According to LAK + Landauer transport, W solute at the bcc Mo Σ7 (321)[-111] STGB (replacing Mo, 2.69 solute atoms per nm²) (remark: the same calculation in r2SCAN missed its lab check on pure metals' clean boundaries; the solute hardly binds there; the solute's site lies off the boundary plane; may not be converged) has an additional specific resistance due to the solute of 0.028 fΩ m², a specific resistance of 0.830 fΩ m², a R̄ of 48.7 % and an area-normalized Landauer conductance of 0.5869 ×10¹⁵ S/m².